one bromine atom introduced into the amorphous Ti₃₅Si₂₂N₄₃ structure, in one cell, at the highest saddle of the easiest endless path, with nearby atoms Ti 2.40, Ti 2.42, Ti 2.44, N 2.57, Ti 2.59, N 2.71, Ti 2.74 Å away, without zero-point energy | r2SCAN (remark: not checked against measurements; a saddle's energy may be too low, if the glass itself settled; for H in metallic glasses such barriers are mostly above the measured ones; a learned potential made the glass) | activation energy of permeability (per atom, from Br₂ gas) 4.62 eV